Relaxed structures from a DFT study of an ordered monolayer of the carboxylic acid C11H5F17O2 (R-COOH → RCOO* + H*, R = 1H,1H,2H,2H-perfluorodecyl, H* on a surface anion) on bare α-Al2O3(1-102)

They can include metastable forms, forms that only their symmetry keeps from distorting, and reference structures, such as a clean host or a free molecule. Many lattices were held, and may come from another functional. Learned potentials proposed many of the starting structures, and made any amorphous part.

A slab (24 Al, 11 C, 17 F, 5 H and 38 O atoms), relaxed in rev-vdW-DF2 with the first 20 atoms held:
95
Lattice="-1.7554 6.7633 0 -6.6137 -2.2544 0 0 0 42" pbc="T T F"
O -4.201 0.615 1
O -2.243 2.468 1
O -6.427 4.723 1
O -1.772 5.124 1
Al -5.548 -0.554 1.405
Al -2.478 0.701 1.405
Al -6.663 2.955 1.405
Al -3.119 3.955 1.405
O -0.571 0.906 1.92
O -6.425 1.151 1.92
O -4.756 3.16 1.92
O -3.996 5.66 1.92
Al -4.635 1.457 2.686
Al -1.3 2.569 2.686
Al -5.485 4.824 2.686
Al -2.206 5.966 2.686
O -4.839 -0.501 3.135
O -2.823 1.323 3.135
O -7.008 3.577 3.135
O -2.41 4.008 3.135
O -5.311 1.715 4.428
O -0.707 2.149 4.431
O -4.894 4.408 4.425
O -2.881 6.232 4.431
Al -5.508 -0.2 4.821
Al -2.205 0.928 4.822
Al -6.385 3.183 4.815
Al -3.084 4.306 4.819
O -3.702 0.092 5.541
O -2.953 2.597 5.532
O -1.272 4.605 5.533
O -7.133 4.858 5.541
Al -1.136 2.893 6.24
Al -2.018 6.279 6.244
Al -4.444 1.754 6.251
Al -5.342 5.162 6.267
O -5.943 0.543 6.641
O -1.349 0.973 6.631
O -5.52 3.225 6.596
O -3.521 5.055 6.623
O -3.868 1.369 7.948
O -1.823 3.186 7.921
O -7.995 3.62 7.93
O -4.254 -1.361 8.001
Al -6.161 3.48 8.3
Al -2.958 4.594 8.344
Al -5.298 0.138 8.406
Al -2.081 1.265 8.359
O -6.818 -0.709 9.146
O -1.896 -0.449 9.101
O -4.446 3.797 9.101
O -6.105 1.817 9.176
Al -1.86 6.513 9.615
Al -1.089 3.232 9.674
Al -4.233 2.027 9.901
Al -5.18 5.519 9.864
O -4.425 0.21 10.114
O -2.435 2.065 10.075
O -1.997 4.734 10.078
O -6.719 4.316 10.197
H -6.473 3.632 10.859
O -4.706 2.849 11.569
O -4.493 5.094 11.579
C -4.143 3.935 11.973
F -0.693 0.362 12.192
F -6.971 0.71 12.352
H -2.786 1.782 12.394
H -2.201 4.452 12.451
C -2.991 3.865 12.946
F -6.95 4.065 13.14
C -2.527 2.439 13.239
C -1.031 2.353 13.412
C -0.546 0.874 13.461
F -4.919 -0.56 13.665
C -5.671 -1.666 13.91
H -3.263 4.414 13.859
H -3 2.028 14.144
F -1.4 0.185 14.28
F -7.217 0.736 14.561
F -5.389 3.155 15.072
C -7.233 4.629 15.398
F -4.934 5.308 15.386
F -7.965 3.493 15.594
C -5.748 4.28 15.764
F -5.921 -1.156 16.242
F -3.192 3.634 16.715
F -4.429 1.877 17.283
C -5.495 4.016 17.292
C -4.183 3.192 17.55
F -6.543 3.327 17.827
F -5.397 5.221 17.927
C -3.637 3.288 19.011
F -2.656 2.373 19.171
F -3.126 4.513 19.255
F -4.623 3.031 19.9

A slab (24 Al and 36 O atoms), relaxed in rev-vdW-DF2 with the first 20 atoms held:
60
Lattice="-1.7554 6.7633 0 -6.6137 -2.2544 0 0 0 42" pbc="T T F"
O -4.201 0.615 1
O -2.243 2.468 1
O -6.427 4.723 1
O -1.772 5.124 1
Al -5.548 -0.554 1.405
Al -2.478 0.701 1.405
Al -6.663 2.955 1.405
Al -3.119 3.955 1.405
O -0.571 0.906 1.92
O -6.425 1.151 1.92
O -4.756 3.16 1.92
O -3.996 5.66 1.92
Al -4.635 1.457 2.686
Al -1.3 2.569 2.686
Al -5.485 4.824 2.686
Al -2.206 5.966 2.686
O -4.839 -0.501 3.135
O -2.823 1.322 3.135
O -7.008 3.577 3.135
O -2.41 4.008 3.135
O -5.313 1.72 4.431
O -0.708 2.148 4.432
O -4.892 4.402 4.431
O -2.884 6.229 4.432
Al -5.508 -0.203 4.822
Al -2.206 0.926 4.822
Al -6.391 3.181 4.822
Al -3.079 4.307 4.822
O -3.704 0.093 5.533
O -2.953 2.596 5.533
O -1.274 4.602 5.533
O -7.136 4.851 5.533
Al -4.447 1.765 6.244
Al -1.146 2.895 6.245
Al -5.33 5.15 6.244
Al -2.019 6.274 6.245
O -5.947 0.545 6.632
O -1.341 0.971 6.632
O -5.525 3.227 6.632
O -3.518 5.054 6.632
O -4.246 -1.322 7.933
O -3.835 1.366 7.932
O -1.817 3.187 7.932
O -8.019 3.62 7.932
Al -5.353 0.123 8.374
Al -2.019 1.235 8.374
Al -6.204 3.49 8.374
Al -2.923 4.632 8.375
O -6.841 -0.713 9.152
O -1.9 -0.467 9.153
O -6.083 1.787 9.152
O -4.412 3.796 9.154
Al -4.178 1.994 9.691
Al -1.102 3.244 9.691
Al -5.287 5.499 9.691
Al -1.75 6.503 9.69
O -4.421 0.224 10.097
O -2.446 2.069 10.097
O -6.631 4.326 10.098
O -1.991 4.734 10.097
